First-principles data

Within r2SCAN+rVV10, non-crystalline Zr-Sc-Hf-Al-O (cation ratio Zr:Sc:Hf:Al = 46:22:18:14) (remark: a learned potential made the glass; this method failed its lab check; its conductivities tend to be low) is found to have a harmonic (Allen-Feldman) thermal conductivity at 600 K of 1.16 W m-1 K-1. non-crystalline Si:H (8 at.% H, 2.414 g/cc) was studied in r2SCAN+rVV10 (remark: a learned potential made the glass; this method failed its lab check; its conductivities tend to be low), where its harmonic (Allen-Feldman) thermal conductivity at 600 K equals 0.800 W m-1 K-1. Within r2SCAN+rVV10, non-crystalline W/In-doped ZnO (15 cation % W and 7 cation % In) (remark: a learned potential made the glass; this method failed its lab check; its conductivities tend to be low) is found to have a harmonic (Allen-Feldman) thermal conductivity at 600 K of 0.791 W m-1 K-1. non-crystalline gallium-arsenic-selenium (17 at.% Ga, 50 at.% As and 33 at.% Se) was studied in r2SCAN+rVV10 (remark: a learned potential made the glass; this method failed its lab check; its conductivities tend to be low), where its harmonic (Allen-Feldman) thermal conductivity at 100 K equals 0.162 W m-1 K-1, its harmonic (Allen-Feldman) thermal conductivity at 150 K equals 0.175 W m-1 K-1, its harmonic (Allen-Feldman) thermal conductivity at 200 K equals 0.181 W m-1 K-1, its harmonic (Allen-Feldman) thermal conductivity at 250 K equals 0.184 W m-1 K-1, its harmonic (Allen-Feldman) thermal conductivity at 400 K equals 0.187 W m-1 K-1 and its harmonic (Allen-Feldman) thermal conductivity at 500 K equals 0.188 W m-1 K-1. non-crystalline Ti-La-O (cation ratio Ti:La = 63:37) was studied in r2SCAN+rVV10 (remark: a learned potential made the glass; this method failed its lab check; its conductivities tend to be low), where its harmonic (Allen-Feldman) thermal conductivity at 600 K equals 1.00 W m-1 K-1. Within r2SCAN+rVV10, non-crystalline Ta-Y-O (cation ratio Ta:Y = 50:50) (remark: a learned potential made the glass; this method failed its lab check; its conductivities tend to be low) is found to have a harmonic (Allen-Feldman) thermal conductivity at 100 K of 0.411 W m-1 K-1, a harmonic (Allen-Feldman) thermal conductivity at 150 K of 0.553 W m-1 K-1, a harmonic (Allen-Feldman) thermal conductivity at 200 K of 0.653 W m-1 K-1, a harmonic (Allen-Feldman) thermal conductivity at 250 K of 0.725 W m-1 K-1, a harmonic (Allen-Feldman) thermal conductivity at 400 K of 0.840 W m-1 K-1 and a harmonic (Allen-Feldman) thermal conductivity at 500 K of 0.875 W m-1 K-1. Within r2SCAN+rVV10, amorphous Ge21S44Te35 (remark: a learned potential made the glass; the alloy has partly unmixed; this method failed its lab check; its conductivities tend to be low) is found to have a harmonic (Allen-Feldman) thermal conductivity at 100 K of 0.127 W m-1 K-1, a harmonic (Allen-Feldman) thermal conductivity at 150 K of 0.138 W m-1 K-1, a harmonic (Allen-Feldman) thermal conductivity at 200 K of 0.143 W m-1 K-1, a harmonic (Allen-Feldman) thermal conductivity at 250 K of 0.147 W m-1 K-1, a harmonic (Allen-Feldman) thermal conductivity at 400 K of 0.151 W m-1 K-1 and a harmonic (Allen-Feldman) thermal conductivity at 500 K of 0.152 W m-1 K-1. Within r2SCAN+rVV10, Hf₀.₆₄Sc₀.₂₈Al₀.₀₈O₁.₂₇₉N₀.₃₆₁ glass (remark: a learned potential made the glass; this method failed its lab check; its conductivities tend to be low) is found to have a harmonic (Allen-Feldman) thermal conductivity at 600 K of 0.971 W m-1 K-1.